DFT results

GGA-PBEsol predicts that the (10-10) surface of ZrVC2 in R-3m (5.4 Å film) has an electron work function of 3.88 eV.
PET-OMat-S (machine-learned potential) gives WN(10-10) in P6_3mc, No. 186 (slab thickness = 5.1 Å) a surface formation energy of 0.86 J m⁻².
GGA-PBEsol predicts that GaAl3As4 in Pm, No. 6 has a Θ_D (elastic) of 360.4 K.
LDA predicts that Sb2S3 in Pnma (remark: doubtful: it includes the strain energy of another functional's geometry) has a formation enthalpy of -0.38 eV atom⁻¹. Measurements on it find a formation enthalpy of -151.4 kJ/mol (stibnite, 298.15 K).
GGA-PBEsol gives the (110) surface of chalcopyrite CuAlS2 in I-42d (3.8 Å film) an ionization potential (IP) of 5.96 eV.
HSE06@PBE predicts that an ultrathin sheet of Bi2InSbS2Te4 in Pm, No. 6 (1 layer thick) has a calculated lowest direct bandgap of 1.421 eV.
r²SCAN gives the (010) surface of NbVO5 in Cm (7.4 Å film) a calculated lowest direct bandgap of 2.418 eV.
MACE-MPA-0 (machine-learned potential) predicts that CoNi2SiGe5 in Imm2, No. 44 has a polycrystalline transverse sound velocity of 2.439 km s⁻¹ and a Θ_D (elastic) of 328.8 K.
GGA-PBE gives the (110) surface of LaB5P in P4mm (8.9 Å film) a mean nearest-neighbour distance of 1.867 Å, a film thickness t from the outermost nuclear positions of 7.446 Å and a minimum atomic pair distance r_min of 1.626 Å.
GGA-PBEsol predicts that MgZnO2 in P4/mmm has an a of 3.002 Å, a unit cell dimension c of 4.237 Å, a volumetric mass density of 5.292 g cm⁻³, a mean nearest-neighbour distance of 2.118 Å and a minimum atomic pair distance r_min of 2.118 Å.
rev-vdW-DF2 predicts that Ti2ZrSe4Te2 in C2/m, No. 12 has a formation enthalpy of -1.09 eV atom⁻¹.
PET-MAD-S 1.6 (machine-learned potential) gives In4AlP3SbAs in Pm a K_0 of 60 GPa.
WC gives Au substituting for Ca in CaCdF4 in R-3m (1 in 4) (remark: doubtful: it includes the strain energy of another functional's geometry) a substitution energy of 10.95 eV.
GGA-PBE predicts that a neutral Na interstitial (Na(i)) in Na2PtC2 in P-3m1, No. 164 (relative to the pure elements, supercell of 30 atoms) (remark: doubtful) has a formation energy of -0.14 eV.
GGA-PBEsol predicts that a (110) film of YNbPd (about 9 Å thick) has an electron work function of 3.36 eV.
GGA-PBEsol gives a P-for-Si substitution (P(Si)) (site 1 of 2) in SnSiC2 in P3m1, No. 156 (substitution level 1/8) (remark: doubtful) a net spin magnetic moment per cell of 0.104 μ_B and a maximum site-projected spin moment of 0.006 μ_B.
GGA-PBE predicts that InGaAlP3(010) in Cm, No. 8 (slab thickness = 4.0 Å) has a calculated energy gap of 2.03 eV.
MACE-MPA-0 (machine-learned potential) gives Mg2TiSnO6 in R3, No. 146 a K_0 of 153 GPa.
SevenNet-l3i5 (machine-learned potential) gives Pb3SSeTe in I4mm, No. 107 a formation enthalpy of -0.48 eV atom⁻¹.
HSE06@PBE predicts that ferroelectric LiNbO3 in R3c has a calculated lowest direct bandgap of 5.516 eV. As measured, LiNbO3 (R3c) has a smallest direct gap of 4.3 eV (single crystal, 298 K, direct transition).
optB88-vdW gives InGaSe2 in P6_3mc, No. 186 (remark: doubtful: it includes the strain energy of another functional's geometry) a formation enthalpy of -0.51 eV atom⁻¹.
LDA gives BaBiO2Cl(100) in Cmcm, No. 63 (slab thickness = 5.8 Å) an electron affinity (EA) of 3.96 eV.
PET-OMat-S (machine-learned potential) gives LaCuAl3 in I4mm a cell volume per atom of 19.8 Å³ per atom.
HSE gives CsRbMg2Cl6 in P-6m2, No. 187 a calculated energy gap of 6.34 eV.